| compound | symmetry | case | method | remark | result |
|---|---|---|---|---|---|
| planar-constrained hexagonal h-AlN with 25% of the cations replaced by Zn and 25% by Sn | - | stress-free, one quasi-random Al24Zn12Sn12N48 cell | HSE06 on r2SCAN+rVV10 geometries | not checked against measurements | energy relative to the wurtzite phase 295.9 meV per formula unit |
| Mo | Im-3m | (100) cleavage through a layer of interstitial N, 2.52 N per nm² or 1 per 4 primitive cells of the plane, neutral cell, cut between atomic planes 1.58 Å apart | r²SCAN | r2SCAN probably overstates the clean faces' magnetism | rigid separation energy (at a rigid opening of 2.2 Å) 5.745 J/m²; rigid separation energy (rigidly separated, far apart) 6.749 J/m² |
| amorphous oxide with a metal composition of In:Ga:Zn = 1:2:1 | - | O atom (neighbours Ga at 1.85 Å (which has 4 O), Ga at 1.86 Å (4 O), Zn at 2.03 Å (4 O); 3.43 Å from the defect) at an O vacancy (charge 0; the missing O was bonded to 1 In, 1 Ga and 1 Zn; nearest metals In at 1.3 Å, Ga at 1.7 Å, Zn at 3.2 Å, In at 3.4 Å and Zn at 3.5 Å) | r2SCAN ΔSCF | not checked against measurements; a learned potential made the glass; includes a lasting rearrangement of the glass | core-level O 1s binding-energy shift (relative to its element's mean in the defect-free film) 0.20 eV |
| the gas-phase ligand exchange Ru(Me-amd)2(CO)2 + BCl3 → Ru(Me-amd)Cl(CO)2 + BCl2N(C(CH3)(NCH3))(CH3) | - | Me-amd: N,N'-dimethylacetamidinate | PW6B95-D3(BJ)//ωB97X-D3(BJ) (ωB97X-V for some structures) | not checked against measurements | reaction enthalpy at 298 K -31.9 kJ/mol |
| planar-constrained hexagonal h-AlN with 8.33% of the cations replaced by Zn and 8.33% by Ti | - | clamped to the wurtzite phase's (0001) plane at 0% biaxial strain, one quasi-random Al40Zn4Ti4N48 cell | PBEsol | not checked against measurements | lattice constant a 3.145 Å; lattice constant c 4.460 Å |
| Fe_6 cluster on monolayer MoTe$_{2}$ | - | lowest form found, unreacted with the surface | rev-vdW-DF2 | the same calculation in r2SCAN+rVV10 missed its lab check; an atom lies within the surface; includes the cost of raising sunken adatoms to the surface; a larger cell may hold a lower, longer shape | binding energy per atom against isolated adatoms (positive if bound) -0.62 eV; energy to detach one atom as an isolated adatom 0.14 eV |
| amorphous oxide with a metal composition of In:Ga:Zn = 5:1:6 | - | O atom (neighbours Zn at 1.92 Å (which has 4 O), Zn at 1.96 Å (4 O), Zn at 2.01 Å (4 O), Ga at 2.10 Å (3 O); 3.09 Å from the defect) at an O vacancy holding one H (charge -1; as H on metal; the missing O was bonded to 2 In and 1 Ga; nearest metals Ga at 1.6 Å, In at 1.7 Å, In at 2.4 Å, Zn at 3.3 Å and Zn at 3.7 Å) | LAK ΔSCF on r2SCAN geometries | not checked against measurements; a learned potential made the glass; it may ionize in a larger cell; metals trap two of the electrons, and in HSE06 such forms are almost never as stable as charge +1; without the cell's charged background, about 0.2 eV higher per unit of positive charge | core-level O 1s binding-energy shift (relative to its element's mean in the defect-free film) 0.11 eV |
| gaseous IrH(SiHCl2)(hfac)(CO) | - | hfac: hexafluoroacetylacetonate | ωB97X-D3(BJ) | - | dipole moment 1.69 D |
| alpha-GaN | - | Cd-for-Ga substitution paired with a Ga interstitial (Cd$_{Ga}$–Ga$_{i}$), charge +1, spin 1/2, about Cs symmetry, nucleus: N with 4 Ga at 1.94 to 1.97 Å, 2.79 Å from the atom with the most spin | r2SCAN on HSE06 geometries | this charge is never the stable one; in a test radical the isotropic part was over 25% off the all-electron value | isotropic ¹⁴N hyperfine coupling a 30.5 MHz; axial ¹⁴N hyperfine coupling b (A∥ = a + 2b) 3.01 MHz |
| ScCl$_{3}$/SiCl$_{4}$/H$_{2}$ thermal ALD of ScSi on Sc/Si-terminated ScSi(010), cell axes ordered c < a < b | - | doses: 10 Pa for 2 s then 100 Pa for 10 s then 100 Pa for 10 s, with 5 s purges | a mean-field microkinetic model on r2SCAN+rVV10//rev-vdW-DF2 (worse than guessing on published processes) | this model missed its lab check; the model has no silicide that is richer in Si; some by-products' volatility is assumed; saturation is unsure, as dense layers rebuild the surface; no growth of ScSi, with solid ScCl3 favoured; that may be false, as this functional puts deposition too far uphill | net Sc growth per cycle (100 °C) 0.00 atoms/nm²; net Si growth per cycle (100 °C) 0.00 atoms/nm²; net Sc growth per cycle (200 °C) 0.00 atoms/nm²; net Si growth per cycle (200 °C) 0.00 atoms/nm²; net Sc growth per cycle (300 °C) 0.00 atoms/nm²; net Si growth per cycle (300 °C) 0.00 atoms/nm² |
| bixbyite In2O3 | Ia-3 | La on In's site, C2-symmetric In site, charge +2, no free-carrier scattering | r2SCAN + T-matrix and Boltzmann transport | this method missed its lab check on dopants that give free carriers; the defect's scattering is probably a little low; rough, as an atom is too loosely held to be harmonic | lattice thermal conductivity at 300 K (1e17 defects/cm³) 13.4 W/(m K); lattice thermal conductivity at 300 K (1e18 defects/cm³) 13.2 W/(m K); lattice thermal conductivity at 300 K (1e19 defects/cm³) 11.6 W/(m K); lattice thermal conductivity at 300 K (1e20 defects/cm³) 7.29 W/(m K) |
| GeO$_{2}$/Ge(001) | - | Ge atom (bonded to 4 O at 1.72 to 1.74 Å; 3.7 Å from the defect's centre; 3.1 Å into the amorphous GeO2 from the interface) at interstitial H (charge -1; 3.9 Å into the amorphous GeO2 from the interface) in a stack | PBEsol ΔSCF on HSE06 geometries | atoms' shifts narrowly missed their lab check; one small model of the interface; a bond of the stack has broken; includes this model's interface dipole | core-level Ge 2p binding-energy shift (relative to the mean line inside the Ge without the defect) 1.70 eV; initial-state part of the Ge 2p shift (relative to the mean line inside the Ge without the defect) -0.04 eV; final-state (screening) part of the Ge 2p shift (relative to the mean line inside the Ge without the defect) 1.74 eV |
| 2H-WS2 | P63/mmc | interstitial Mn | HSE06 | - | distance from the Mn atom to its nearest neighbour, S (charge 0) 2.22 Å |
| encounter complex for gas-phase conversion of Nb(CH$_{3}$O)$_{5}$ and Zn(C$_{2}$H$_{5}$)$_{2}$ into Nb(C$_{2}$H$_{5}$)(CH$_{3}$O)$_{4}$ and Zn(C$_{2}$H$_{5}$)(CH$_{3}$O) by ligand exchange | - | singlet | ωB97X-D3(BJ) | - | entropy at 298 K and 1 bar relative to the separated reactants -191.6 J/(mol K); total Hirshfeld charge on the first reactant's atoms 0.11 e |
| reaction Ni(Me-amd)* + H* → Ni* + HMe-amd* on Al-terminated NiAl(100) | - | HMe-amd: N,N'-dimethylacetamidine, Me-amd: N,N'-dimethylacetamidinate | harmonic transition-state theory on rev-vdW-DF2 | this method missed its lab check on barriers | log10 of the forward rate constant in s⁻¹ (200 °C, per site at unit coverages) -2.1; log10 of the forward rate constant in s⁻¹ (300 °C, per site at unit coverages) 0.5; log10 of the forward rate constant in s⁻¹ (400 °C, per site at unit coverages) 2.4; log10 of the backward rate constant in s⁻¹ (300 °C, per site at unit coverages) 2.7 |
| c-Si | - | interstitial Al (Al$_{i}$), charge +2, 1 unpaired electron | HSE06 | - | distance from Al to Si (the 4 nearest Si) 2.47 Å; stretching force constant between Al and Si (the 4 nearest Si) 5.1 eV/Å²; distance from Al to Si (the 5th to 10th nearest Si) 2.76 Å; stretching force constant between Al and Si (the 5th to 10th nearest Si) 1.9 eV/Å² |